According to r2SCAN, for one domain at 0 K, trigonal molybdic anhydride (MoO3) in P31c, trigonal has a magnitude of the longitudinal piezoelectric coefficient d_33 along c of 56.2 pC/N.
At the r2SCAN+rVV10, for one domain at 0 K level, tetragonal Cs2NbSCl5 in I4mm, tetragonal shows a magnitude of the longitudinal piezoelectric coefficient d_33 along c of 0.4 pC/N.
According to PBEsol, for one domain at 0 K, orthorhombic Sm3TaO7 in Ama2, orthorhombic has a magnitude of the longitudinal piezoelectric coefficient d_33 along c of 39.0 pC/N.
According to r2SCAN+rVV10, for one domain at 0 K, triclinic NaLi3Zn2Cl8 in P1, triclinic has a magnitude of the longitudinal piezoelectric coefficient d_33 along c of 32.1 pC/N.
According to r2SCAN, for one domain at 0 K, triclinic Na2(NO2)(NO3) in P1, triclinic has a magnitude of the longitudinal piezoelectric coefficient d_33 along c of 1.5 pC/N.
According to a symmetry test for piezoelectricity, rhombohedral NaSr2IO6 in R-3, rhombohedral has a magnitude of the longitudinal piezoelectric coefficient d_33 along c of 0.0 pC/N, a maximum thickness-extensional electromechanical coupling k_t² of 0.0 %, a piezoelectric charge coefficient d_33 along the direction of its maximum of 0.0 pC/N, a highest longitudinal piezoelectric stress constant of 0.00 C/m², a max. clamped-film piezoelectric constant e31,f of 0.00 C/m² and a largest g_33 over all crystal orientations of 0 mV m/N.
At the a symmetry test for piezoelectricity level, orthorhombic BaMgH4 in Cmcm, orthorhombic shows a magnitude of the longitudinal piezoelectric coefficient d_33 along c of 0.0 pC/N, a maximum thickness-extensional electromechanical coupling k_t² of 0.0 %, a piezoelectric charge coefficient d_33 along the direction of its maximum of 0.0 pC/N, a highest longitudinal piezoelectric stress constant of 0.00 C/m², a max. clamped-film piezoelectric constant e31,f of 0.00 C/m² and a largest g_33 over all crystal orientations of 0 mV m/N.
At the PBEsol, for one domain at 0 K level, Li2MgCl4 in Pmn21 shows a magnitude of the longitudinal piezoelectric coefficient d_33 along c of 30.0 pC/N.
According to r2SCAN, for one domain at 0 K, hexagonal NaBaP in P-62m, hexagonal has a magnitude of the longitudinal piezoelectric coefficient d_33 along c of 0.0 pC/N.
At the PBEsol, for one domain at 0 K level, orthorhombic sodium sulfocyanate (NaSCN) in Pca2_1, orthorhombic shows a magnitude of the longitudinal piezoelectric coefficient d_33 along c of 2.8 pC/N.
At the r2SCAN, for one domain at 0 K level, hexagonal NaBaCoH6 in P6_3mc, hexagonal shows a magnitude of the longitudinal piezoelectric coefficient d_33 along c of 17.5 pC/N.
At the r2SCAN, for one domain at 0 K level, cubic K4Ta4Si3O18 in P-43m, cubic shows a magnitude of the longitudinal piezoelectric coefficient d_33 along c of 0.0 pC/N.
According to r2SCAN, for one domain at 0 K, hexagonal plumbous fluoride (PbF2) in P6_3mc, hexagonal has a magnitude of the longitudinal piezoelectric coefficient d_33 along c of 25.3 pC/N.
At the r2SCAN, for one domain at 0 K level, rhombohedral K3AgCl4 in R3m, rhombohedral shows a magnitude of the longitudinal piezoelectric coefficient d_33 along c of 4.3 pC/N.
At the r2SCAN, for one domain at 0 K level, hexagonal KLiBeH4 in P6_3, hexagonal shows a magnitude of the longitudinal piezoelectric coefficient d_33 along c of 3.9 pC/N.
According to r2SCAN, for one domain at 0 K, orthorhombic Ba3Sr2CaO6 in Pmm2, orthorhombic has a magnitude of the longitudinal piezoelectric coefficient d_33 along c of 9.8 pC/N.
According to r2SCAN, for one domain at 0 K, rhombohedral lithium fluoride (LiF) in R3m, rhombohedral has a magnitude of the longitudinal piezoelectric coefficient d_33 along c of 19.2 pC/N.
At the r2SCAN, for one domain at 0 K level, monoclinic CaMg2GaN3 in Cm, monoclinic shows a magnitude of the longitudinal piezoelectric coefficient d_33 along c of 7.1 pC/N.
At the r2SCAN, for one domain at 0 K level, tetragonal Li2CaSnSe4 in I-42m, tetragonal shows a magnitude of the longitudinal piezoelectric coefficient d_33 along c of 0.0 pC/N.
According to a symmetry test for piezoelectricity, Zn2(NH2)F3 in P21/m has a magnitude of the longitudinal piezoelectric coefficient d_33 along c of 0.0 pC/N, a maximum thickness-extensional electromechanical coupling k_t² of 0.0 %, a piezoelectric charge coefficient d_33 along the direction of its maximum of 0.0 pC/N, a highest longitudinal piezoelectric stress constant of 0.00 C/m², a max. clamped-film piezoelectric constant e31,f of 0.00 C/m² and a largest g_33 over all crystal orientations of 0 mV m/N.
According to r2SCAN, for one domain at 0 K, rhombohedral LiTaWO6 in R3, rhombohedral has a magnitude of the longitudinal piezoelectric coefficient d_33 along c of 9.5 pC/N.
At the PBEsol, for one domain at 0 K level, trigonal zinc(II) chloride (ZnCl2) in P3_121, trigonal shows a magnitude of the longitudinal piezoelectric coefficient d_33 along c of 0.0 pC/N.
At the r2SCAN+rVV10, for one domain at 0 K level, hexagonal barium dichloride shows a magnitude of the longitudinal piezoelectric coefficient d_33 along c of 0.0 pC/N.
At the r2SCAN, for one domain at 0 K level, orthorhombic indium oxide hydroxide (InO(OH)) in Pmn2_1, orthorhombic shows a magnitude of the longitudinal piezoelectric coefficient d_33 along c of 4.9 pC/N.